With r²SCAN with the gap of HSE06, with independent particles, we obtain for Re2MnCuSi5 [Imm2] an extinction coefficient κ of the film at a wavelength of 365 nm of 1.96 and a Re(ñ) of the film at 365 nm of 4.63.

Calculations on GeOTm [P-3m1] with r²SCAN with the gap of HSE06, with independent particles yield an extinction coefficient κ of the film at a wavelength of 365 nm of 1.78 and a Re(ñ) of the film at 365 nm of 4.06.

Calculations on ordered LiGa0.5Al0.5Si [P-4m2] with r²SCAN with the gap of HSE06, with independent particles yield an extinction coefficient κ of the film at a wavelength of 365 nm of 3.19 and a Re(ñ) of the film at 365 nm of 5.14.

With r²SCAN, with independent particles, we obtain for Y5Ge3 [P63/mcm] an extinction coefficient κ of the film at a wavelength of 365 nm of 2.25 and a Re(ñ) of the film at 365 nm of 2.31.

With r²SCAN with the gap of HSE06, with independent particles, we obtain for AgAs4GaSi2 [I-4] an extinction coefficient κ of the film at a wavelength of 365 nm of 1.88 and a Re(ñ) of the film at 365 nm of 3.71.

With r²SCAN, with independent particles, we obtain for ThB12 [Fm-3m] an extinction coefficient κ of the film at a wavelength of 365 nm of 1.77 and a Re(ñ) of the film at 365 nm of 2.53.

Calculations on ordered Hf0.75Ti0.25NiGe [I-42m] with r²SCAN with the gap of HSE06, with independent particles yield an extinction coefficient κ of the film at a wavelength of 365 nm of 2.53 and a Re(ñ) of the film at 365 nm of 4.06.

With r²SCAN+U, with independent particles, we obtain for NiO2Pt [R-3m] an extinction coefficient κ of the film at a wavelength of 365 nm of 1.51 and a Re(ñ) of the film at 365 nm of 2.34.